compound  space group  case  method  remark  substitutional energy [eV]
Sb2S3 (antimony(III) sulfide)  P-1  lead substitutional on antimony (site 3 of 4), 1/16 substitution  LDA  doubtful: it includes the strain energy of another functional's geometry  -0.20
UOs2Si2  Fmmm  arsenic substitutional on silicon, 1/16 substitution  OFR2  doubtful: it includes the strain energy of another functional's geometry  0.72
AgSn2As3  Cc  carbon substitutional on arsenic (site 1 of 3), 1/18 substitution  LDA  doubtful: it includes the strain energy of another functional's geometry  2.77
Sr3Ti2RhO9  P-3m1  Bi substituting for Ti, 1 in 6  GGA-PBEsol  -  8.30
BaMg6Zn4  P-6m2  tin substitutional on zinc (8-fold site), 1/12 substitution  PET-MAD-S 1.6 (machine-learned potential)  -  -0.56
ScZrRh2  P4/mmm  hafnium substitutional on scandium, 1/8 substitution  vdW-DF2  -  0.44
In4Ga4As3Sb5  P1  S substituting for As (site 2 of 2), 1 in 6  HSE06  doubtful  0.45
BaMgAu2Ga  I-4m2  In substituting for Au, 1 in 10  GGA-PBEsol  -  0.67
Hf4PtPd  P4/mmm  zinc substitutional on platinum, 1/4 substitution  optB88-vdW  doubtful: it includes the strain energy of another functional's geometry  1.90
MgCd2HgS4  I-42m  beryllium substitutional on magnesium, 1/4 substitution  PET-OMat-S+D3(BJ) (machine-learned potential)  -  1.03
GeSb2Se2Te2  Cm  As substituting for Te (next to 3 Sb), 1 in 12  LDA  -  0.22
Yb2CdS4  I41/amd  In substituting for Cd, 1 in 4  GGA-PBEsol  -  -0.87
TiRu2NiAl2  P4mm  Mo substituting for Ti, 1 in 4  SevenNet-l3i5 (machine-learned potential)  -  0.93
Pb6SnS7  Immm  Cl substituting for S (site 4 of 4), 1 in 14  HSE06  doubtful: it includes the strain energy of another functional's geometry  0.04
A15 Mo3Ge  -  zinc substitutional on germanium, 1/8 substitution  GGA-PBEsol  -  0.50
TiNi3Si8  R-3m  palladium substitutional on nickel (site 2 of 2), 1/12 substitution  r²SCAN+rVV10  -  0.89
Cu3GaAl2Se6  C2  Sn substituting for Al (site 1 of 3), 1 in 8  PBEsol+D3(BJ)  doubtful: it includes the strain energy of another functional's geometry  1.96
ScZrN2  R-3m  carbon substitutional on nitrogen, 1/14 substitution  r²SCAN  -  2.02
Tl6SI4  P4/mnc  indium substitutional on thallium (site 1 of 2), 1/24 substitution  LDA  doubtful: it includes the strain energy of another functional's geometry  0.23
Hf3Zr3Co4Si6  Amm2  iron substitutional on cobalt (site 2 of 2), 1/12 substitution  GGA-PBEsol  -  0.29
Ba2Pd3Ga4Sn  C222  zinc substitutional on gallium (site 1 of 3), 1/12 substitution  PET-OMAD-S (machine-learned potential)  -  0.31
TiNi6Zn  P4/mmm  copper substitutional on nickel (site 2 of 2), 1/24 substitution  GGA-PBEsol  -  0.17
Hf2ZrTiN4  P3m1  oxygen substitutional on nitrogen (next to 6 Hf), 1/16 substitution  HSE06  -  -1.49
Ag2Zn2Sn  P4/mbm  gold substitutional on zinc, 1/12 substitution  PET-OMat-S (machine-learned potential)  -  -0.45
Fe3Co2Pt3Ni4  Pmm2  gallium substitutional on nickel (next to 4 Fe, 2 Ni and 6 Pt), 1/16 substitution  PET-OMat-S (machine-learned potential)  -  -0.57
ZrPtIn5  P4/mmm  palladium substitutional on platinum, 1/4 substitution  mBEEF  doubtful: it includes the strain energy of another functional's geometry  0.09
Li2Nb2Se3S  P3m1  tungsten substitutional on niobium (next to 3 S and 3 Se), 1/8 substitution  rev-vdW-DF2  doubtful: it includes the strain energy of another functional's geometry  2.82
Zr3W3Al2C4  P3m1  titanium substitutional on zirconium (site 2 of 3), 1/12 substitution  r²SCAN+SOC  doubtful: it includes the strain energy of another functional's geometry  -0.06
ilmenite-type LiNbO3  R-3  Re substituting for Nb, 1 in 8  GGA-PBEsol  -  5.30
Zr5InPb3  P63/mcm  Mo substituting for Zr (7-fold site), 1 in 20  r²SCAN+SOC  doubtful: it includes the strain energy of another functional's geometry  2.10
Bi4Ta2O11  P-1  Zr substituting for Ta (site 1 of 2), 1 in 4  SCAN  doubtful: it includes the strain energy of another functional's geometry  0.32
Hf4NiSi  I422  gold substitutional on nickel, 1/4 substitution  PET-OMat-S (machine-learned potential)  -  -0.22